{"formula": "the reaction BH2OC(CH3)(CHC(CH3)(O))* → BHOC(CH3)(CHC(CH3)(O))* + H* on Ir(211)", "xc": "rev-vdW-DF2", "remark": "this method missed its lab check; the path may not begin at the reactant's pose; no saddle, as the path falls straight to the products", "maximum energy along the proposed reaction path, relative to the gas-phase reactant [eV]": -2.57}
{"formula": "dissociation of Al(CH3)2Cl* into Al(CH3)Cl* and CH3* on the Al/Rh-terminated RhAl(110) surface precovered with 15.8 Rh atoms per nm²", "case": "supercell area of 1.01 nm²", "xc": "rev-vdW-DF2", "remark": "this method missed its lab check on clean surfaces' barriers; no saddle, as the path falls straight to the products; the top lies below the separated reactants or products", "maximum energy along the proposed reaction path, relative to the gas-phase reactant [eV]": -2.49}
{"formula": "the reaction SiH3N(CH3)2* → N(CH3)2* + SiH3* on Ru/Si-terminated CsCl-type RuSi(110) precovered with 6.2 CO per nm²", "case": "0.97 nm² cell", "xc": "rev-vdW-DF2", "remark": "this method missed its lab check on clean surfaces' barriers; the surface itself rearranges; no saddle was found on the path", "maximum energy along the proposed reaction path, relative to the gas-phase reactant [eV]": -0.79, "E_max(covered) − E_max(clean) along the proposed path, each referenced to the gas [eV]": 0.21}
{"formula": "reaction Pt(CH3)3(Cp)* → Pt(cyclo[CCHCHCHCH])(CH3)3* + H* on Si-terminated PtSi(011) (axes b < a < c) precovered with 15.8 Si per nm²", "case": "supercell area of 1.58 nm²", "xc": "RPBE//rev-vdW-DF2", "remark": "the search may have missed a lower arrangement of the layer; the barrier may be far too high, as the top wasn't joined to the reactant; no saddle, as the path falls straight to the products", "maximum energy along the proposed reaction path, relative to the gas-phase reactant [eV]": 1.25}
{"formula": "the reaction SiBr4* → SiBr3* + Br* on Mo(111)", "xc": "rev-vdW-DF2", "remark": "this method missed its lab check; it probably has a faster way to split; no saddle, as the path falls straight to the products; a reactant or product has no intact minimum; further bonds break past the saddle", "maximum energy along the proposed reaction path, relative to the gas-phase reactant [eV]": -0.66}
{"formula": "O3* → O2* + O* on Ru(0001) precovered with 2.0 CH2CHCHCH2/nm²", "case": "supercell area of 1.02 nm²", "xc": "r2SCAN+rVV10//rev-vdW-DF2", "remark": "the same calculation in rev-vdW-DF2 missed its lab check on clean surfaces' barriers; no saddle, as the path falls straight to the products; a reactant or product has no intact minimum; further bonds break past the saddle", "maximum energy along the proposed reaction path, relative to the gas-phase reactant [eV]": -4.09}
{"formula": "MoCl4(ads) → MoCl3(ads) + Cl(ads) on Mo3Si(110) (Si termination, Mo precoverage 17.7 nm⁻²)", "case": "supercell area of 1.35 nm²", "xc": "RPBE//rev-vdW-DF2", "remark": "no saddle, as the path falls straight to the products; a reactant or product has no intact minimum", "maximum energy along the proposed reaction path, relative to the gas-phase reactant [eV]": -5.81}
{"formula": "Zn(Me-amd)(C2H5)(ads) → Zn(C2H5)(ads) + Me-amd(ads) on Co(0001)", "case": "Me-amd: N,N'-dimethylacetamidinate", "xc": "RPBE//rev-vdW-DF2", "remark": "no saddle, as the path falls straight to the products; a reactant or product has no intact minimum", "maximum energy along the proposed reaction path, relative to the gas-phase reactant [eV]": 0.27}